Calculated properties

Task: estimate the r2SCAN meta-GGA result for C_O with added H near the a-HfO2/a-InGaZnO4 interface (distance from interface 1 into the amorphous InGaZnO4: 3.1 Å) (remark: one site in one model; includes a wider rearrangement of the stack; an unsure charge correction; the passivant doesn't stay bonded at the defect; its depth differs with its charge; not checked against measurements).
Answer: binding energy (positive if bound) relative to interstitial H 5.8 Å into the amorphous InGaZnO4 (Fermi level at the VBM of amorphous InGaZnO4) 0.06 eV, binding energy (positive if bound) relative to interstitial H 5.8 Å into the amorphous InGaZnO4 (Fermi level at mid-gap of amorphous InGaZnO4) 0.06 eV and binding energy (positive if bound) relative to interstitial H 5.8 Å into the amorphous InGaZnO4 (Fermi level at the CBM of amorphous InGaZnO4) 0.06 eV